1. Zn2SrGe2 (I4/mmm): r²SCAN, with independent particles film's extinction coefficient k at 365 nm 3.19, film's refractive index n at 365 nm 2.59
2. Pb12Ba4Li (Im-3m): r²SCAN, with independent particles film's extinction coefficient k at 365 nm 2.49, film's refractive index n at 365 nm 1.02
3. AlEr5 (P-62m): r²SCAN+rVV10, with independent particles film's extinction coefficient k at 365 nm 2.95, film's refractive index n at 365 nm 1.82
4. WMg3O6 (P2_1/c): r²SCAN with the gap of HSE06, with independent particles film's extinction coefficient k at 365 nm 0.00, film's refractive index n at 365 nm 2.25
5. beta-SnLi2O3: r²SCAN with the gap of HSE06, with independent particles film's extinction coefficient k at 365 nm 0.00, film's refractive index n at 365 nm 1.89
6. Cu3Ni (Pm-3m): r²SCAN, with independent particles film's extinction coefficient k at 365 nm 2.61, film's refractive index n at 365 nm 1.55
7. GaY3O6 (Cmc2_1): r²SCAN with the gap of HSE06, with independent particles film's extinction coefficient k at 365 nm 0.00, film's refractive index n at 365 nm 1.99
8. Sr2Zn5Si3 (P4mm): r²SCAN, with independent particles film's extinction coefficient k at 365 nm 3.23, film's refractive index n at 365 nm 2.74
9. BiPr2N (P4/nmm): r²SCAN+rVV10, with independent particles film's extinction coefficient k at 365 nm 1.90, film's refractive index n at 365 nm 2.97
10. In3GaSb4 (I-42m): r²SCAN+rVV10 with the gap of HSE06, with independent particles film's extinction coefficient k at 365 nm 1.84, film's refractive index n at 365 nm 3.91
11. Zr2O (P312): r²SCAN, with independent particles film's extinction coefficient k at 365 nm 2.45, film's refractive index n at 365 nm 2.41
12. WNiO4 (P2/c): r²SCAN+U with the gap of HSE06, with independent particles film's extinction coefficient k at 365 nm 0.00, film's refractive index n at 365 nm 2.57
13. SrV2O6 (Pnma): r²SCAN+U with the gap of HSE06, with independent particles film's extinction coefficient k at 365 nm 0.00, film's refractive index n at 365 nm 2.39
14. Cu3SiS4 (Pmn2_1): r²SCAN, with independent particles film's extinction coefficient k at 365 nm 0.21, film's refractive index n at 365 nm 3.17
15. YPb2SbO6 (C2/c): r²SCAN+rVV10 with the gap of HSE06, with independent particles film's extinction coefficient k at 365 nm 0.00, film's refractive index n at 365 nm 2.47
16. VIrO5 (C2/c): r²SCAN+U, with independent particles film's extinction coefficient k at 365 nm 1.32, film's refractive index n at 365 nm 2.39